When TaCl5 adsorbed on H-terminated Si(100)-(2×1) with one H per dimer atom (coverage 0.85 per nm², intact) is calculated with r2SCAN+rVV10, the shortest Ta_ads–H_surf bond distance is 2.02 Å and the largest Δr(Ta–Cl) upon adsorption is 0.061 Å. We ran r2SCAN+rVV10 on TaCl5 adsorbed on H-terminated Ge(100)-(2×1) with one H per dimer atom (coverage 0.78 per nm², intact) and found that its shortest Ta_ads–H_surf bond distance is 1.99 Å and its largest Δr(Ta–Cl) upon adsorption is 0.068 Å.